Compound; Space group; Case; Functional; Remark; Result; experiment
CoNi7Si3Ge; Pm; -; RPBE; doubtful: it includes the strain energy of another functional's geometry; E_form -0.38 eV per atom; -
cassiterite (SnO2); -; -; LDA; -; bulk modulus B_0 194 GPa; bulk modulus = 218 GPa (rutile, K' fixed at 7)
HgZn2PAs; P4mm; -; PBE+D3(BJ); -; "density 6.968 g/cc; average nearest-neighbour interatomic distance 2.510 Å"; -
MgZnO2; Cm; +2% biaxial strain in the (010) plane; MACE-MPA-0 (machine-learned potential); -; cell volume per atom 12.6 Å3/atom; -
ZrNbCN; P4/mmm; +1% biaxial strain in the (001) plane, other dimensions held; PBE; -; "DOS within ~0.2 eV of E_F 0.383 states/eV per atom; Fermi velocity averaged over the Fermi surface 7.511 10⁵ m/s; strain energy per atom 4.504 meV per atom; half-trace of the in-plane stress tensor (compression negative) 6.277 GPa"; -
MgZn3S4; P3m1; +1.5% biaxial strain in the (0001) plane; PET-OMat-S (machine-learned potential); -; "strain energy per atom 3.645 meV per atom; half-trace of the in-plane stress tensor (compression negative) 1.842 GPa"; -
NbW2S5Se; -; freestanding sheet, -3% uniaxial strain along a shortest lattice vector; PBE; -; "DOS within ~0.2 eV of E_F 0.427 states/eV per atom; strain energy per atom 11.92 meV per atom; uniaxial membrane stress (negative in compression) -3.990 N/m"; -
In2GeSiO7; Cm; -1% biaxial strain in the (010) plane; PBEsol; -; "unit-cell parameter a 6.524 Å; b-axis length 8.869 Å; lattice parameter c 4.797 Å; density 5.410 g/cc; average nearest-neighbour interatomic distance 1.761 Å; shortest O–X distance (X in the first shell) 1.606 Å"; -
In4PAs2Sb; Pm; -1% uniaxial strain along [010]; MACE-MPA-0 (machine-learned potential); -; "strain energy per atom 0.515 meV per atom; σ (uniaxial, tension positive) -0.550 GPa"; -
ScHF2; P4/mmm; -; PBE0; -; computed band gap 5.53 eV; -
WSSe; -; freestanding sheet, -1.6% biaxial strain in its plane; PBEsol; doubtful; ionization energy 5.73 eV; -
Sc2InN3; P-3m1; -2% uniaxial strain along [0001]; r²SCAN+D3(BJ); -; average electron effective mass 0.55 m_e; -